| crystal | symmetry | case | functional | remark | result |
|---|---|---|---|---|---|
| InYLa2N | P4/mmm, #123 | - | LDA | - | calculated band gap 0.00 eV |
| KGaC2O6 | R-3 | - | AM05 | doubtful: it includes the strain energy of another functional's geometry | formation energy from the elements -1.64 eV/atom |
| AlBN2 | Pc, #7 | +0.5% [001] uniaxial strain | r2SCAN+rVV10 | - | cell volume per atom 8.9 Å³/atom |
| BT2 | Pmmn, #59 | - | PET-MAD-S 1.6 (machine-learned potential) | - | lowest zone-center optical phonon frequency (negative if imaginary) 67.50 cm⁻¹ |
| Mg4STe3 | Cm | +2% biaxial strain in the (001) plane | r²SCAN | - | low-frequency dielectric constant 7.5 |
| Pt2RuV | P4/mmm, #123 | - | GGA-PBEsol | without LO-TO splitting | highest optical phonon frequency at Γ 229 cm⁻¹ |
| CdCu2SiS2Te2 | Fmm2, #42 | - | GGA-PBEsol | - | mh* (harmonic average over directions) 0.443 mₑ; Voigt–Reuss–Hill shear modulus 24.11 GPa; aggregate Young's modulus Y (VRH) 64.49 GPa; ν (Hill average) 0.337; polycrystalline longitudinal sound velocity 4.275 km/s; polycrystalline shear wave velocity 2.119 km/s |
| B2 CoGa | Pm-3m | +2% biaxial strain in the (111) plane | LDA | - | lowest zone-center optical phonon frequency (negative if imaginary) 221.3 cm⁻¹ |